Simulation summary

PtSnSb in P21/c / DFT (r2SCAN) / lightness in the CIE L*a*b* color space: 77 / CIELAB a*: -1 / b*: -5 / chroma C*: 5